Relaxed structures from a DFT study of P on Sb's site at the Ga core of the 90° Shockley partial in GaSb (F-43m)

They can include metastable forms and reference structures, such as a clean host or a free molecule. Learned potentials proposed many of the starting structures, and made any amorphous part.

The defect in the dipole's cell (Ga288PSb287), relaxed in r2SCAN:
576
Lattice="21.2393 -21.3152 0.0118 23.7565 21.3152 -0.032 0 0 17.3492" pbc="T T T"
Sb 16.978 -14.637 0.01
Ga 19.49 -13.75 0.012
Sb 11.882 -11.093 0.021
Sb 19.447 -11.088 0.009
Ga 21.957 -10.209 0.006
Sb 29.426 -7.567 -0.005
Sb 21.986 -7.549 0.008
Ga 24.494 -6.661 0.004
Ga 31.917 -6.706 0.016
Ga 9.3 -6.602 0.011
Ga 16.985 -6.646 0.001
Sb 31.965 -4.054 0.015
Sb 17.104 -3.986 -0.004
Sb 24.61 -3.999 0.004
Sb 9.207 -3.932 0.005
Ga 4.15 -3.098 0.015
Ga 19.655 -3.109 0.002
Ga 27.119 -3.098 -0.005
Sb 20.005 -0.461 0.002
Ga 1.232 0.449 0.03
Sb 22.847 3.101 -0.001
Sb 38.354 3.065 0.006
Sb 15.49 3.234 -0.011
Ga 25.372 4.011 -0.003
Ga 40.852 4.018 -0.01
Ga 17.973 4.051 -0.004
Sb 33.097 6.607 0.024
Sb 18.06 6.684 0.005
Sb 25.496 6.669 -0.002
Ga 35.628 7.526 -0.005
Ga 20.544 7.562 -0.003
Ga 28.018 7.551 0.002
Sb 13.124 10.182 -0.016
Sb 20.571 10.209 0.001
Sb 28.061 10.215 -0.002
Ga 15.607 11.045 0.026
Ga 23.057 11.109 -0.008
Ga 30.579 11.104 0.011
Sb 23.022 13.765 -0.011
Sb 30.555 13.775 -0.005
Ga 18.053 14.573 -0.015
Ga 25.514 14.659 -0.013
Sb 25.411 17.316 -0.021
Ga 20.402 18.183 -0.016
Sb 3.773 -0.445 0.095
Ga 8.591 0.437 0.061
Ga 33.073 3.912 0.07
Sb 15.582 13.682 0.067
Ga 34.465 -3.263 0.188
Ga 14.939 0.671 0.337
Sb 34.984 -0.682 0.695
Ga 12.645 0.66 1.322
Sb 37.623 -0.654 1.919
Sb 13.223 -3.852 1.996
Sb 11.87 3.149 2.027
Sb 28.197 -14.631 2.149
Sb 30.627 -11.099 2.145
Ga 13.172 -6.542 2.091
Ga 15.854 -3.043 2.141
Sb 31.101 -0.498 2.122
Ga 26.273 0.46 2.094
Ga 42.514 0.473 2.138
Ga 7.037 4.048 2.094
Ga 14.279 4.144 2.134
Ga 9.42 7.59 2.096
Sb 21.654 17.29 2.149
Ga 24.123 18.197 2.146
Sb 18.408 -18.19 2.173
Ga 20.905 -17.295 2.17
Sb 20.762 -14.643 2.174
Ga 15.662 -13.794 2.18
Ga 23.256 -13.761 2.17
Sb 15.654 -11.105 2.172
Sb 23.208 -11.106 2.168
Ga 33.126 -10.287 2.16
Ga 10.62 -10.153 2.191
Ga 18.18 -10.209 2.182
Ga 25.702 -10.225 2.161
Sb 33.114 -7.661 2.166
Sb 25.721 -7.569 2.166
Sb 10.631 -7.453 2.175
Sb 18.213 -7.535 2.188
Ga 20.742 -6.66 2.179
Ga 28.21 -6.677 2.162
Sb 5.456 -3.963 2.194
Sb 20.864 -3.997 2.185
Sb 28.302 -4.02 2.163
Ga 38.004 -3.269 2.168
Ga 30.796 -3.157 2.187
Ga 23.392 -3.099 2.171
Ga 7.964 -3.013 2.226
Sb 16.405 -0.428 2.242
Sb 23.723 -0.448 2.153
Ga 18.897 0.446 2.202
Ga 5.084 0.457 2.247
Sb 4.602 3.099 2.165
Sb 19.133 3.102 2.169
Sb 26.629 3.107 2.154
Ga 36.94 3.863 2.17
Ga 21.631 3.999 2.168
Ga 29.201 3.969 2.161
Sb 29.292 6.645 2.162
Sb 36.887 6.573 2.157
Sb 21.757 6.655 2.167
Sb 14.348 6.754 2.169
Ga 31.838 7.509 2.205
Ga 16.842 7.559 2.175
Ga 24.255 7.562 2.166
Sb 16.853 10.191 2.189
Sb 24.301 10.222 2.165
Sb 31.867 10.205 2.178
Ga 19.328 11.086 2.17
Ga 26.806 11.118 2.164
Sb 19.29 13.733 2.169
Sb 26.786 13.781 2.16
Ga 21.763 14.637 2.16
Ga 29.294 14.687 2.167
Sb 23.776 20.855 2.155
Ga 35.588 -6.815 2.277
Sb 34.29 3.011 2.293
Sb 35.56 -4.184 2.377
Sb 7.674 -0.351 2.402
Ga 33.547 0.445 2.611
Sb 12.659 -0.379 3.86
Ga 12.076 -2.973 4.223
Sb 41.23 -0.462 4.244
Ga 29.868 0.448 4.242
Ga 38.656 0.453 4.202
Ga 10.668 4.106 4.226
Sb 10.656 6.735 4.25
Sb 22.139 -18.204 4.349
Sb 16.978 -14.651 4.343
Sb 24.487 -14.658 4.343
Ga 19.493 -13.765 4.343
Ga 26.966 -13.777 4.336
Sb 19.454 -11.104 4.342
Sb 26.913 -11.132 4.336
Ga 29.391 -10.255 4.321
Ga 14.394 -10.155 4.328
Ga 21.964 -10.221 4.34
Sb 21.992 -7.562 4.339
Sb 29.381 -7.623 4.331
Sb 14.409 -7.461 4.3
Ga 31.881 -6.851 4.334
Ga 24.499 -6.675 4.336
Sb 31.88 -4.234 4.331
Sb 24.611 -4.014 4.332
Ga 19.618 -3.085 4.349
Ga 27.112 -3.11 4.328
Sb 3.757 -0.457 4.349
Sb 27.379 -0.454 4.304
Ga 1.25 0.458 4.326
Sb 15.427 3.098 4.279
Sb 22.853 3.104 4.336
Sb 38.334 3.099 4.32
Sb 8.202 3.229 4.326
Ga 17.913 3.982 4.336
Ga 25.382 4.007 4.325
Ga 40.865 4.005 4.307
Sb 18.03 6.636 4.342
Sb 25.51 6.671 4.328
Ga 20.519 7.53 4.334
Ga 35.629 7.514 4.335
Ga 13.127 7.599 4.336
Ga 28.034 7.563 4.326
Sb 13.118 10.222 4.341
Sb 20.558 10.182 4.333
Sb 28.085 10.237 4.327
Ga 23.043 11.093 4.334
Ga 30.608 11.148 4.337
Sb 23.01 13.749 4.33
Sb 30.619 13.837 4.328
Ga 18.054 14.596 4.347
Ga 25.499 14.644 4.326
Sb 25.386 17.299 4.318
Ga 20.412 18.201 4.314
Ga 24.614 -17.305 4.351
Sb 11.88 -11.098 4.354
Ga 16.957 -6.606 4.352
Ga 9.386 -6.492 4.357
Sb 39.219 -4.071 4.361
Sb 17.043 -3.933 4.362
Sb 9.41 -3.783 4.358
Ga 4.115 -3.115 4.351
Sb 19.981 -0.439 4.425
Ga 15.143 0.427 4.389
Ga 22.532 0.452 4.361
Sb 30.431 3.064 4.357
Sb 33.091 6.597 4.406
Ga 15.619 11.031 4.367
Sb 15.603 13.658 4.407
Ga 34.289 -3.289 4.542
Ga 33.055 3.9 4.466
Ga 8.787 0.663 4.68
Sb 33.798 -0.695 5.067
Ga 11.066 0.647 5.688
Sb 31.147 -0.671 6.262
Sb 37.664 -0.504 6.432
Ga 42.495 0.456 6.42
Sb 11.809 3.136 6.374
Ga 9.432 7.57 6.442
Sb 18.382 -18.202 6.519
Ga 20.887 -17.31 6.529
Sb 20.749 -14.654 6.52
Sb 28.195 -14.622 6.524
Ga 23.246 -13.773 6.518
Ga 15.709 -13.741 6.509
Sb 15.676 -11.07 6.493
Sb 23.196 -11.117 6.515
Sb 30.632 -11.108 6.487
Ga 33.117 -10.254 6.522
Ga 10.621 -10.159 6.524
Ga 18.2 -10.197 6.506
Ga 25.691 -10.242 6.513
Sb 25.702 -7.588 6.511
Sb 33.109 -7.628 6.531
Sb 10.63 -7.461 6.526
Sb 18.231 -7.535 6.502
Ga 20.756 -6.66 6.505
Ga 28.19 -6.713 6.502
Ga 13.168 -6.551 6.492
Sb 28.251 -4.07 6.504
Sb 5.429 -3.999 6.51
Sb 20.877 -4.002 6.501
Sb 13.214 -3.86 6.479
Ga 30.74 -3.273 6.48
Ga 37.962 -3.169 6.509
Ga 23.405 -3.106 6.501
Ga 7.923 -3.042 6.509
Sb 23.747 -0.456 6.516
Ga 26.254 0.478 6.494
Sb 4.603 3.112 6.514
Sb 19.104 3.091 6.516
Sb 26.61 3.121 6.503
Ga 14.292 4.002 6.464
Ga 21.619 3.985 6.503
Ga 29.162 4.007 6.496
Ga 37.046 3.992 6.524
Sb 21.75 6.646 6.503
Sb 14.325 6.652 6.484
Sb 29.277 6.671 6.505
Sb 36.953 6.661 6.5
Ga 16.811 7.523 6.511
Ga 24.253 7.546 6.497
Ga 31.815 7.548 6.541
Sb 16.84 10.164 6.533
Sb 24.297 10.206 6.499
Sb 31.858 10.23 6.515
Ga 19.323 11.056 6.503
Ga 26.802 11.098 6.497
Sb 19.298 13.703 6.5
Sb 26.774 13.76 6.492
Ga 21.762 14.643 6.496
Ga 29.279 14.658 6.491
Sb 21.657 17.302 6.488
Ga 24.129 18.208 6.488
Sb 23.803 20.87 6.463
Ga 35.595 -6.804 6.58
Sb 35.566 -4.174 6.648
Ga 15.807 -3.004 6.555
Sb 7.334 -0.428 6.605
Ga 18.662 0.45 6.584
Ga 4.854 0.451 6.557
Sb 34.523 3.065 6.634
Ga 7.048 4.06 6.552
Sb 16.057 -0.344 6.741
Ga 35.237 0.491 6.944
Sb 11.063 -0.415 8.197
Ga 30.133 0.451 8.544
Sb 14.444 -7.513 8.639
Ga 11.711 -3.003 8.551
Sb 27.547 -0.457 8.596
Sb 41.384 -0.468 8.624
Ga 38.901 0.436 8.552
Sb 30.47 3.094 8.635
Ga 10.681 4.079 8.565
Sb 10.644 6.708 8.612
Ga 13.126 7.551 8.649
Sb 22.16 -18.204 8.704
Ga 24.649 -17.309 8.715
Sb 24.498 -14.657 8.69
Sb 16.978 -14.637 8.684
Ga 19.489 -13.75 8.688
Ga 26.976 -13.762 8.701
Sb 11.881 -11.092 8.694
Sb 19.447 -11.088 8.683
Sb 26.932 -11.11 8.688
Ga 14.407 -10.191 8.667
Ga 21.957 -10.209 8.681
Ga 29.412 -10.213 8.654
Sb 29.426 -7.567 8.67
Sb 21.986 -7.549 8.681
Ga 24.494 -6.661 8.677
Ga 31.917 -6.706 8.692
Ga 9.299 -6.605 8.696
Ga 16.984 -6.645 8.674
Sb 31.965 -4.055 8.69
Sb 39.206 -4.103 8.654
Sb 17.102 -3.984 8.668
Sb 24.61 -3.999 8.676
Sb 9.207 -3.937 8.704
Ga 4.15 -3.098 8.695
Ga 19.653 -3.109 8.675
Ga 27.119 -3.098 8.669
Sb 19.999 -0.461 8.678
Ga 1.231 0.449 8.711
Ga 8.594 0.434 8.746
Ga 22.515 0.453 8.66
Sb 8.266 3.108 8.723
Sb 22.846 3.101 8.672
Sb 38.354 3.065 8.679
Sb 15.479 3.237 8.692
Ga 33.073 3.913 8.743
Ga 25.371 4.011 8.671
Ga 40.852 4.018 8.663
Ga 17.965 4.053 8.685
Sb 33.097 6.607 8.697
Sb 18.057 6.685 8.682
Sb 25.495 6.668 8.673
Ga 35.629 7.526 8.668
Ga 20.543 7.562 8.674
Ga 28.018 7.55 8.677
Sb 13.123 10.178 8.659
Sb 20.57 10.209 8.678
Sb 28.061 10.214 8.673
Ga 15.606 11.043 8.7
Ga 23.056 11.108 8.668
Ga 30.578 11.102 8.687
Sb 15.581 13.68 8.742
Sb 23.022 13.764 8.665
Sb 30.554 13.773 8.67
Ga 18.052 14.572 8.66
Ga 25.514 14.658 8.663
Sb 25.411 17.315 8.657
Ga 20.401 18.182 8.657
Sb 3.77 -0.444 8.774
Ga 34.464 -3.263 8.863
Ga 14.928 0.675 9.021
Sb 34.983 -0.683 9.368
Ga 12.635 0.665 10.015
Sb 37.622 -0.656 10.593
Sb 13.227 -3.855 10.678
Sb 11.815 3.141 10.733
Sb 15.653 -11.106 10.845
Sb 23.204 -11.104 10.846
Sb 30.626 -11.097 10.819
Ga 33.125 -10.291 10.835
Ga 25.695 -10.211 10.845
Sb 33.113 -7.665 10.841
Sb 25.717 -7.558 10.843
Ga 28.209 -6.675 10.836
Ga 13.174 -6.544 10.77
Sb 28.301 -4.018 10.837
Ga 38.003 -3.271 10.842
Ga 23.392 -3.098 10.843
Ga 15.856 -3.045 10.816
Sb 31.101 -0.498 10.796
Sb 23.724 -0.447 10.826
Ga 26.274 0.46 10.768
Ga 42.509 0.47 10.813
Sb 19.136 3.101 10.848
Sb 26.631 3.107 10.827
Ga 36.937 3.862 10.841
Ga 21.635 3.999 10.844
Ga 29.203 3.969 10.835
Ga 14.236 4.136 10.835
Sb 29.293 6.644 10.836
Sb 36.886 6.571 10.83
Sb 14.339 6.745 10.845
Sb 21.759 6.655 10.842
Ga 9.412 7.595 10.771
Ga 24.257 7.564 10.841
Sb 24.303 10.224 10.84
Ga 19.324 11.082 10.846
Ga 26.809 11.122 10.839
Sb 19.287 13.729 10.844
Sb 26.791 13.787 10.835
Ga 21.76 14.634 10.835
Ga 29.301 14.697 10.841
Sb 21.65 17.286 10.824
Ga 24.118 18.193 10.822
Sb 23.769 20.851 10.831
Sb 18.394 -18.193 10.852
Ga 20.885 -17.294 10.855
Sb 28.214 -14.677 10.861
Sb 20.757 -14.642 10.852
Ga 15.66 -13.794 10.854
Ga 23.251 -13.759 10.852
Ga 10.622 -10.158 10.867
Ga 18.178 -10.208 10.855
Sb 10.635 -7.46 10.854
Sb 18.213 -7.535 10.86
Ga 20.741 -6.66 10.852
Sb 20.864 -3.997 10.858
Sb 5.466 -3.949 10.873
Ga 30.795 -3.156 10.861
Ga 7.972 -2.981 10.928
Sb 16.394 -0.428 10.924
Ga 18.889 0.445 10.88
Ga 5.078 0.459 10.927
Sb 4.66 3.107 10.887
Ga 31.839 7.508 10.88
Ga 16.835 7.553 10.852
Sb 16.847 10.185 10.865
Sb 31.867 10.204 10.853
Ga 35.586 -6.817 10.951
Sb 34.288 3.011 10.966
Ga 7.147 3.98 10.997
Sb 35.559 -4.186 11.051
Sb 7.674 -0.304 11.099
Ga 33.547 0.445 11.285
Sb 12.635 -0.371 12.548
Ga 12.079 -2.97 12.902
Sb 41.225 -0.467 12.919
Ga 29.869 0.448 12.916
Ga 38.651 0.452 12.876
Ga 10.49 4.061 12.913
Sb 10.62 6.702 12.921
Sb 22.128 -18.207 13.024
Ga 24.602 -17.311 13.027
Sb 16.973 -14.651 13.017
Sb 24.491 -14.661 13.017
Ga 19.486 -13.762 13.018
Ga 26.971 -13.769 13.009
Sb 11.882 -11.103 13.029
Sb 19.449 -11.101 13.016
Sb 26.909 -11.126 13.01
Ga 29.388 -10.253 12.994
Ga 14.395 -10.158 13.004
Ga 21.958 -10.218 13.014
Sb 21.99 -7.559 13.013
Sb 29.38 -7.621 13.005
Sb 14.411 -7.464 12.977
Ga 31.88 -6.851 13.008
Ga 24.493 -6.664 13.011
Ga 16.959 -6.608 13.027
Ga 9.388 -6.498 13.032
Sb 31.88 -4.234 13.005
Sb 39.214 -4.077 13.036
Sb 24.609 -4.006 13.007
Sb 17.046 -3.936 13.036
Sb 9.421 -3.787 13.035
Ga 4.11 -3.115 13.025
Ga 19.62 -3.087 13.023
Ga 27.112 -3.108 13.002
Sb 3.749 -0.46 13.023
Sb 27.38 -0.454 12.978
Ga 1.243 0.456 12.999
Ga 22.534 0.452 13.034
Sb 15.424 3.096 12.956
Sb 22.861 3.103 13.008
Sb 30.432 3.064 13.032
Sb 38.323 3.097 12.994
P 8.243 3.25 13.013
Ga 17.912 3.981 13.011
Ga 25.388 4.007 12.999
Ga 40.849 4.005 12.982
Sb 18.03 6.635 13.017
Sb 25.512 6.672 13.002
Ga 20.519 7.529 13.009
Ga 35.629 7.511 13.01
Ga 13.102 7.565 13.009
Ga 28.035 7.564 13.001
Sb 13.102 10.195 13.016
Sb 20.557 10.181 13.008
Sb 28.087 10.238 13.002
Ga 15.604 11.015 13.041
Ga 23.042 11.092 13.008
Ga 30.609 11.149 13.012
Sb 23.01 13.748 13.004
Sb 30.62 13.839 13.003
Ga 18.047 14.588 13.022
Ga 25.5 14.642 13
Sb 25.383 17.296 12.992
Ga 20.406 18.196 12.988
Sb 19.984 -0.441 13.097
Ga 15.126 0.426 13.072
Ga 33.055 3.899 13.141
Sb 33.091 6.596 13.081
Sb 15.596 13.646 13.081
Ga 34.289 -3.289 13.217
Ga 8.752 0.887 13.332
Sb 33.799 -0.695 13.741
Ga 11.035 0.707 14.345
Sb 31.148 -0.67 14.936
Sb 11.782 3.177 15.032
Ga 7.15 3.998 15.013
Sb 37.664 -0.504 15.108
Ga 42.491 0.454 15.094
Sb 4.657 3.113 15.145
Ga 14.278 4.018 15.123
Ga 9.425 7.578 15.11
Sb 23.799 20.867 15.137
Sb 18.366 -18.205 15.188
Ga 20.865 -17.31 15.192
Sb 20.745 -14.653 15.19
Sb 28.211 -14.666 15.161
Ga 23.242 -13.771 15.185
Ga 15.707 -13.742 15.185
Sb 15.676 -11.071 15.169
Sb 23.193 -11.115 15.186
Sb 30.63 -11.103 15.16
Ga 33.116 -10.256 15.195
Ga 10.623 -10.164 15.198
Ga 18.199 -10.197 15.182
Ga 25.684 -10.228 15.178
Sb 25.699 -7.577 15.182
Sb 33.108 -7.629 15.204
Sb 10.634 -7.467 15.198
Sb 18.231 -7.535 15.177
Ga 20.756 -6.659 15.181
Ga 28.19 -6.712 15.176
Ga 13.17 -6.552 15.167
Sb 28.252 -4.068 15.179
Sb 5.44 -3.982 15.181
Sb 20.878 -4.002 15.177
Sb 13.219 -3.861 15.154
Ga 30.741 -3.272 15.154
Ga 37.961 -3.17 15.184
Ga 23.405 -3.104 15.178
Ga 7.931 -3.002 15.159
Ga 15.812 -3.008 15.229
Sb 23.749 -0.455 15.191
Sb 7.346 -0.374 15.235
Ga 4.85 0.451 15.225
Ga 26.256 0.478 15.169
Sb 19.116 3.089 15.183
Sb 26.612 3.122 15.178
Ga 21.628 3.986 15.174
Ga 29.164 4.007 15.171
Ga 37.042 3.991 15.201
Sb 21.753 6.647 15.177
Sb 14.326 6.66 15.16
Sb 29.278 6.671 15.18
Sb 36.952 6.659 15.177
Ga 16.814 7.526 15.185
Ga 24.256 7.549 15.171
Ga 31.816 7.548 15.216
Sb 16.839 10.166 15.207
Sb 24.301 10.21 15.173
Sb 31.859 10.229 15.19
Ga 19.322 11.057 15.177
Ga 26.806 11.104 15.171
Sb 19.297 13.703 15.174
Sb 26.78 13.767 15.166
Ga 21.761 14.642 15.17
Ga 29.286 14.67 15.166
Sb 21.655 17.3 15.162
Ga 24.127 18.206 15.161
Ga 35.594 -6.805 15.254
Sb 35.566 -4.174 15.323
Ga 18.668 0.448 15.256
Sb 34.521 3.064 15.311
Sb 16.065 -0.349 15.411
Ga 35.237 0.49 15.62
Sb 11.056 -0.399 16.847
Ga 11.709 -2.99 17.214
Ga 38.902 0.436 17.228
Ga 30.133 0.451 17.219
Ga 10.682 4.091 17.243
Sb 22.158 -18.205 17.345
Ga 24.647 -17.311 17.332
Sb 24.498 -14.658 17.35
Ga 26.975 -13.762 17.327
Sb 26.932 -11.11 17.336
Ga 14.407 -10.192 17.343
Ga 29.412 -10.213 17.329
Sb 14.445 -7.514 17.314
Sb 39.207 -4.101 17.329
Sb 27.547 -0.456 17.271
Sb 41.385 -0.467 17.301
Ga 22.519 0.453 17.334
Sb 8.268 3.109 17.275
Sb 30.47 3.094 17.312
Sb 10.644 6.717 17.279
Ga 13.128 7.556 17.326
